crystal & space group & system & experiment & theory & remark & result \\
\hline
TiBi2FeO6 & R-3 & +1.5% biaxial strain in the (0001) plane & - & GGA-PBEsol & - & magnetic moment 0.4 μB per atom \\
Hf9Ni11 & I4/m & at 6 GPa & - & GGA-PBEsol & - & electronic DOS in a window of about ±0.4 eV centered on the Fermi energy 0.675 states/eV per atom \\
Zr5MoSi4 & P4/m & - & - & PET-OMAD-S (machine-learned potential) & - & incompressibility 139 GPa \\
Hf2Ni3CuAl2 & P3m1 & - & - & SevenNet-0 (machine-learned potential) & without LO-TO splitting & highest-frequency Γ mode without LO–TO splitting 304 cm^-1 \\
Sr2WAgO6 & C2/m, #12 & - & - & GGA-PBEsol & - & heat of formation -2.2 eV/atom \\
D022 VPt3 & - & uniaxial strain ∥ [001]: -1% & unstrained VPt3 (phase not stated): ordered moment 1 μB (for V, 1.7 K, atomically ordered) & r²SCAN & - & electronic DOS in a window of about ±0.2 eV centered on the Fermi energy 0.776 states/eV per atom; average electron speed at the Fermi level 3.884 10⁵ m/s; spin polarisation in the vicinity of the Fermi level 44.77 %; maximum local spin moment 1.289 μB; elastic strain energy 1.258 meV/atom; axial stress under uniaxial loading (tensile positive) -2.527 GPa \\
Y3Sc3Al2N8 & R3m, #160 & uniaxial strain ∥ [1-100]: -0.75% & - & HISS & - & calculated energy gap 1.6 eV \\
Fe14AlSn & Cmmm, #65 & (010) in-plane biaxial strain of +2%, no out-of-plane cell relaxation & - & HSE & - & electronic DOS in a window of about ±0.4 eV centered on the Fermi energy 0.361 states/eV per atom; spin polarisation in the vicinity of the Fermi level -48.72 %; maximum local spin moment 3.014 μB \\
MnCoGe & P6_3/mmc, #194 & -2.25% uniaxial deformation along [11-20], cell otherwise fixed & - & HSE & - & calculated energy gap 0.0 eV \\
Zr4PdNi & I422, #97 & - & - & HSE & - & electronic DOS in a window of about ±0.2 eV centered on the Fermi energy 0.726 states/eV per atom \\
Na2H4ScO4Cl & P4/nmm, #129 & - & - & GGA-PBEsol & - & stiffness matrix element C33 37.93 GPa; stiffness matrix element C44 20.31 GPa; Poisson's ratio (Hill) 0.318; longitudinal sound speed in the polycrystalline material 4.761 km/s; polycrystalline shear wave velocity 2.459 km/s; θD from the mean sound velocity 349.7 K \\
titanium(IV) oxide & R3m, #160 & - & TiO2 (phase not stated): density 4.25 g/cm³ (theoretical density) & r2SCAN+D3(BJ) & - & crystallographic density Dx 3.922 g/cc; mean nearest-neighbour (NN) spacing 1.997 Å; a-axis length 2.867 Å; c lattice constant 14.25 Å; average distance from the Ti site to its 6 nearest neighbors 1.997 Å \\
AuCu2S2 & I4/mmm, #139 & - & - & vdW-DF & - & electronic DOS in a window of about ±0.2 eV centered on the Fermi energy 0.232 states/eV per atom \\
AgAuGa2Se4 & Aem2, #39 & - & - & optPBE-vdW & - & calculated energy gap 0.0 eV \\
ZrVCu2Ga4 & P4mm, #99 & uniaxial strain ∥ [100]: +3% & - & r²SCAN & - & mean atomic volume 15 Å³/atom \\
Li2LaSi2 & P4/mmm, #123 & - & - & AM05 & - & mean atomic volume 20 Å³/atom \\